1. CrSb$_{2}$O$_{2}$Se$_{3}$ (I4/mmm, no. 139): r2SCAN formation energy -0.69 eV atom⁻¹
2. Ba$_{2}$SiTe$_{4}$ (P2$_{1}$/m, no. 11): r2SCAN+rVV10 shifted to the HSE06 gap n(0) 2.59, ion-clamped dielectric constant 6.70, n at 589 nm 2.86, double refraction at long wavelengths 0.067, optical birefringence at 589 nm 0.078, absorption threshold for vertical transitions at α = 1 μm⁻¹ 1.89 eV
3. SrPd4BiAs2 (P4/mmm): r2SCAN number of 4s electrons per arsenic atom in filled states 1.7, occupied As 4s band center relative to the Fermi level -11.65 eV, number of 4p electrons per arsenic atom in filled states 3.8, occupied As 4p band center relative to the Fermi level -3.86 eV
4. SrScIn$_{2}$ (Pmma, no. 51): r2SCAN cell volume per atom 27.1 Å³ per atom
5. Ba2MgPtAu (P4/nmm): r2SCAN interband ε$_{2}$ at 0.5 eV 32, interband ε$_{2}$ at 0.75 eV 24, interband ε$_{2}$ at 1 eV 13, interband ε$_{2}$ at 1.25 eV 16, interband ε$_{2}$ at 1.5 eV 18, interband ε$_{2}$ at 2 eV 9.2
6. Ta$_{4}$ZnAlC$_{2}$ (P$\bar{6}$m2, no. 187): r2SCAN N(E$_{F}$) 0.37 per eV per atom
7. Sr2MgRh3As4 (P-4m2): r2SCAN average Bader charge of Sr 1.40 e, average Bader charge of Mg 1.60 e, average Bader charge of Rh -0.54 e, average Bader charge of As -0.69 e
8. BaU4O10 (I4/mmm): HSE06 calculated minimum direct band gap 0.24 eV